Computed values

NiMo2O7 (space group P-1, #2) | DFT-HSE06 | total magnetic moment per atom: 0.0 μ_B/atom
alpha-Bi2O3 (space group P21/c) | DFT-HSE06 | theoretical smallest valence-to-conduction band separation at the same k-point: 3.69 eV | theoretical SOC-corrected band gap: 3.27 eV | crystallographic density Dx: 9.08 g/cm^3 | ΔE vs. competing phases: 7 meV/atom; vs expt.: band gap 2.8 eV (α, monoclinic), density 9.371 g/cm³ (α (bismite), 298 K, X-ray density); Bi2O3 (β, tetragonal, P-421c): band gap 2.58 eV
Hf2AsN2 (space group P-3m1) | DFT-r2SCAN | total magnetic moment per atom: 0.0 μ_B/atom
Ca8Ta16O31 (space group Pm, #6) | DFT-HSE06 | theoretical electronic band gap: 1.8 eV
Ag7ZnGa7TcTe4S12 (space group P1) | DFT-r2SCAN | bulk modulus B0: 58 GPa
Y3Al (space group Pm-3m, #221) | DFT-r2SCAN | largest local moment: 0.33 μB | Js: 0.15 T | unsigned degree of spin polarisation at EF: 35 % | min(E_non-FM) − EFM: 5 meV per magnetic atom
Ag8PbMg16CdGa6S32 (201) surface (space group P222, #16) | DFT-r2SCAN | E_surf: 0.6 J/m2
VSi4 (space group C222) | DFT-r2SCAN | crystallographic density Dx: 3.67 g/cm^3 | ΔE vs. competing phases: 343 meV/atom | cohesive energy: 4.60 eV/atom | total DOS at the Fermi energy: 0.41 per eV per atom